DFT results

| compound | space group | system | functional | remark | result |
|---|---|---|---|---|---|
| the gas-phase dissociative ionization e⁻ + Hf(NMe2)2(OMe) → Hf(NMe2)2 + OCH3⁺ (rearranged) + 2 e⁻ | - | - | B2GP-PLYP-D3(BJ)//ωB97X-D3(BJ) | not checked against measurements | thermochemical threshold at 0 K 12.17 eV |
| wurtzite AlN | P63mc | Si on N's site, net spin 3 μB at charge +2 and 2 μB at charge +1 | DD-r2SCAN | the spin is unsure; such values missed their lab check | vertical optical emission energy, conduction band to defect, charge +2 before capture 3.72 eV; vertical defect-to-conduction-band transition energy, initial charge +1 5.26 eV; vertical emission energy for radiative hole capture at charge state +1 1.39 eV; vertical excitation energy from the VBM to the defect level, initial charge state +2 2.92 eV |
| gaseous Ni(OAc)2 | - | name: bis(acetato)nickel | ωB97M-V//ωB97X-D3(BJ) | a ground state's spin is unsure | spin multiplicity of the ground state 3 |
| amorphous ternary oxide containing indium and zinc in a mole ratio of 1 to 1 | - | O atom (bonded to 1 In and 2 Zn; 3.18 Å from the defect) at an O vacancy (charge +2; the missing O was bonded to 1 In and 3 Zn; nearest metals Zn at 1.9 Å, In at 2.1 Å, Zn at 2.2 Å, Zn at 3.1 Å and Zn at 3.2 Å) | r²SCAN | such values missed their lab check; a learned potential made the glass | ¹⁷O QCC (C_Q) 4.82 MHz; EFG tensor asymmetry 0.80 |
| aqueous conversion of [MoO2(C4H4O5)(H2O)2] (distorted octahedral, singlet, ligand bound by 1 alcohol O and 1 carboxyl O, protonated at carboxyl O) to [MoO2(C4H5O5)(OH)] (octahedral, singlet, ligand bound by 1 alcohol OH and 2 carboxyl O, protonated at carboxyl O and coordinated alcohol O) | - | balanced by liquid water; ligand, in any protonation state: L-malate | ωB97M-V/SMD//B3LYP-D4 with no outer waters | not checked against measurements | standard Gibbs energy change at 25 °C -6.9 kJ mol⁻¹ |
| rearranged form of amorphous Ta2O5 with OH, after adsorbing 3.1 HF per nm² | - | reaction HF(g) → HF(surface, split or whole), 1.27 nm² cell | HSE06//r2SCAN+rVV10 | not checked against measurements; one patch of a glass that a learned potential made | integral reaction energy at this coverage, averaged from zero coverage -1.24 eV; average ΔE of reaction over the coverage range from 1.6 per nm² to the present coverage -1.25 eV |
| amorphous Al2O3 with 7.2 OH/nm² | - | reaction O-H* + MoCp2H2 → O-MoH(C5H5)2* + H2 (MoCp2H2 = bis(cyclopentadienyl)dihydridomolybdenum), 1.11 nm² cell | r2SCAN+rVV10 | one patch of a glass that a learned potential made; the slab has a lower form | QTAIM charge of the reacting Mo atom at the transition state 1.60 e |
| amorphous 1:1:2 indium-gallium-zinc oxide | - | O atom (bonded to 3 In and 1 Zn at 2.00 to 2.31 Å), defect-free, quenched sample 4 | LAK on r2SCAN geometries | such values missed their lab check; a learned potential made the glass | ¹⁷O QCC (C_Q) -3.09 MHz |
| monoclinic ZrO2 | - | Zr vacancy (V(Zr)), net spin 0 μB at charge 0 and 1 μB at charge -1 | DD-r2SCAN | a lower electronic state was found; one vibration describes it poorly; from an extrapolated curve; such values missed their lab check | dimensionless Huang–Rhys coupling constant S for the defect relaxing in charge state -1 from its charge 0 geometry 130 |
| C + Ir system (two neutral atoms in free space) | - | lowest electronic state found, classical scattering by the repulsive part of the potential, by centre-of-mass energy | scalar-relativistic MP2 | not checked against measurements | elastic momentum-transfer cross section Q_m at 100 eV 2.52 Å²; elastic momentum-transfer cross section Q_m at 300 eV 1.59 Å²; elastic momentum-transfer cross section Q_m at 1000 eV 0.811 Å²; elastic momentum-transfer cross section Q_m at 3000 eV 0.381 Å² |
| Si(110):H, one H on each top Si atom, after substituting Cl for 0.8 H per nm² | - | 1.25 nm² cell | r2SCAN+rVV10 | from a provisional projection | initial-state average ICOHP of the back bonds to Si left unbroken, for surface Si that gains 1 added Cl neighbours -5.56 eV; average back-bond ICOHP to Si after surface modification (unbroken bonds, surface Si with 1 added Cl) -5.57 eV |
| Ge(100)-(2×1), with one H on each dimer atom | - | etch step (*Ge)2(*GeH)GeH + F(g) → (*Ge)2(*GeH)Ge• + HF(g) (F• taking H), 1.28 nm² cell | rev-vdW-DF2//r2SCAN+rVV10 | r2SCAN+rVV10 missed its lab check on barriers; a lower path may exist; no saddle was found; semilocal DFT tends to lower or remove radicals' barriers | largest forward energy span between any two states of the reaction profile, including desorption 0.16 eV |
| reaction MoH2Cp2* → MoH2(Cp)* + (Cp)* on Mo(110) precovered with 4.6 H per nm² | - | 1.75 nm² cell | rev-vdW-DF2 | - | Mo–C distance in the transition state, breaking bond 2.94 angstrom; magnitude of the imaginary vibrational wavenumber at the saddle point, slab kept rigid 101 1/cm; total net Bader charge of the adsorbed species in the TS geometry -1.45 e; ZPE correction to the forward barrier 0.00 eV |
| the aqueous reaction CH3C(O)OOH + Si(OH)(NH2)(SiH3)2 → CH3COOH + Si(OH)(NH2)(SiH3)(OSiH3) | - | undissociated molecules at 1 mol/L in pure water, no explicit solvent | r2SCAN-D4/SMD//B3LYP-D4 | checked against only a few measurements | free energy of reaction ΔG_r (T = 25 °C) -523.5 kJ mol⁻¹ |
| (0001) surface of β-Si3N4 with NH2 and NH coverages of 6.0 and 6.0 nm⁻² | - | C atom (in C4H8O; bonded to 3 H and C) of reacted butanal (turned into C4H10NO (with NH2 from the slab, on Si)), coverage 0.67 per nm² | HSE06 ΔSCF on r2SCAN+rVV10 geometries | not checked against measurements; other products may be lower | core-level C 1s binding-energy shift (relative to C bonded to 3 H and C in gaseous butanal) -1.20 eV |
| α-ThSi2-type LaSi2 | I41/amd | - | r2SCAN with spin–orbit coupling + Boltzmann transport | the same calculation in r2SCAN missed its lab check | phonon-limited electrical resistivity along a at 373 K 29.0 μΩ cm; ρ_ph along the c axis at 373 K 31.0 μΩ cm; phonon-limited electrical resistivity at 373 K, averaged over directions 29.7 μΩ cm |
| clean W(110) | - | inhibitor layer of chlorotrimethylsilane (bound by SiMe3Cl → SiC3H9* + Cl*), 1.48 nm² cell, 0.7 molecules per nm² | r2SCAN+rVV10 | its electronic state is in doubt | fractional coverage based on van der Waals radii 0.29; largest gap diameter 7.7 angstrom; mean vertical distance from the surface to the molecules' topmost atoms 4.4 angstrom |
| amorphous SiO2 with 4.1 OH/nm² | - | phenylphosphonic acid adsorbed, 1.45 nm² cell | optB88-vdW//r2SCAN+rVV10 | not checked against measurements; one patch of a glass that a learned potential made; the slab has a lower form | adsorption energy of the intact molecule, negative when bound -1.89 eV |
| the reaction P2* → 2 P* on Si-terminated CoSi2(111) | - | - | RPBE//rev-vdW-DF2 | not checked against measurements | reaction energy with each species adsorbed separately 0.24 eV |
| substitutional O_N in the a-Al2O3-based stack between TiN(001) electrodes, O excess 5.2 nm⁻² | - | 4.3 Å inside the electrode from interface 1, at a site bonded to 6 Ti, 8.6×10¹³ per cm² | r²SCAN | one site in one model; not checked against measurements | defect formation energy, E_F set by the metal electrode, μ from the total energies of the O2 and N2 molecules -1.61 eV |
| the gas-phase ion-pair formation e⁻ + Si2H5(NiPr2) → SiH3SiHN(CH(CH3)2)2⁺ + H⁻ + e⁻ | - | parent molecule: (diisopropylamino)disilane | r2SCAN-D4//ωB97X-D3(BJ) | not checked against measurements | thermochemical threshold at 0 K 8.66 eV |
| MgO | - | As in an interstitial position (As(i)) | r²SCAN | this charge state isn't settled | Bader charge of the As atom in charge state +3 1.65 e; Bader charge of the As atom in charge state +1 0.25 e; Bader charge of the As atom in charge state -1 -1.01 e |
| a-InGaZnO4 (cooling rate 270 K/ps) | - | O atom (bonded to 2 In and 1 Ga; 2.99 Å from the defect) at interstitial H (charge -1; as H on metal; nearest metals In at 1.9 Å, In at 1.9 Å, Zn at 2.9 Å, Ga at 3.1 Å and Zn at 3.7 Å) | LAK on r2SCAN geometries | such values missed their lab check; a learned potential made the glass; usually not the lowest form at this charge | ¹⁷O QCC (C_Q) 5.15 MHz |
| NiAl | Pm-3m, No. 221 | freestanding 3 nm thick membrane with (100) surface orientation, made, 21 atomic layers, both faces Al-terminated, 300 K, current along [011] | PBEsol on rescaled r2SCAN geometries | not checked against measurements | ballistic-limit G/W 39.1 G₀/nm; conductance per unit cross-section in the ballistic limit 1.01 ×10¹⁵ S/m²; ballistic conductance per area normalized to the bulk value 0.976; fraction of bulk conductivity at the same constant scattering time 0.966 |
| a 4-atom Pd cluster on monolayer MoS2 | - | lowest form found, unreacted with the surface | PBEsol | the same calculation in r2SCAN+rVV10 missed its lab check | per-atom dissociation energy of the supported cluster into isolated adatoms 0.22 eV; formation energy per atom relative to the bulk metal 1.45 eV; E_bind per atom, free-atom reference (positive = stable) 3.00 eV; reaction energy for dissociation into adsorbed fragments of 2 and 2 atoms 0.60 eV |
| interstitial N inside the layer in free-standing monolayer ZrNCl (β) | - | - | rev-vdW-DF2 | such values missed their lab check | charge-state transition level (2+/+) referenced to the VBM -0.56 eV; charge-state transition level (2+/+) under the CBM 2.47 eV; (+2/+1) charge transition level relative to the vacuum level -7.43 eV; charge-state transition level (+/-) referenced to the VBM 0.81 eV; charge-state transition level (+/-) under the CBM 1.10 eV; (+1/-1) charge transition level relative to the vacuum level -6.07 eV |
| InP | - | O-for-P substitution (O(P)), charge -1, no free-carrier scattering, 1e20 defects/cm³ | r2SCAN + T-matrix and Boltzmann transport | this method missed its lab check on dopants that give free carriers; the defect's scattering is probably a little low | lattice thermal conductivity at 300 K with defect scattering from force-constant changes only 27.1 W/(m·K) |
| c-In2O3 | - | C–Zn defect pair (C(O)–Zn(In)), charge +3, C1 symmetry, local vibrational mode: the 3rd highest of 3, mainly a stretch of Zn-C | HSE06 at r2SCAN's lattice | its lab check passed, but had no case like this | harmonic frequency 788 1/cm |
| Cu | Fm-3m, No. 225 | substitutional Se atom (Se(Cu)) | r2SCAN + defect scattering theory | - | dρ_0/dc (c → 0) 8.67 μΩ cm per at.% |
| CH3NH2(ads) → CH3NH(ads) + H(ads) on Si-terminated NbSi2(10-12) | - | - | rev-vdW-DF2 | this method missed its lab check; the surface itself rearranges | barrier height from the adsorbed reactant to the transition state 0.99 eV |
| one He atom on free-standing graphene with a divacancy whose 4 rim atoms are replaced by O | - | - | HSE06-D3(BJ) on r2SCAN+rVV10 geometries | r2SCAN+rVV10 missed its lab check on the few such cases measured; partly strain, at r2SCAN+rVV10's lattice constant | energy of the penetration transition state with respect to the free gas 1.25 eV; activation barrier E_a for the physisorbed species to penetrate the sheet 1.27 eV |
| β-Ga2O3(010) slab with a fluorinated surface holding 11.6 F per nm² | - | ligand transfer F* + GeCl4 → Cl* + GeFCl3, which hands Cl to a top Ga atom (originally bonded to 3 F and 2 O), 1.37 nm² cell | r2SCAN+rVV10 | not checked against measurements; the ligand ends on another atom; the surface is metastable, as it has a lower form | ΔE (separated reactants → separated products) -0.25 eV; product desorption energy 0.35 eV |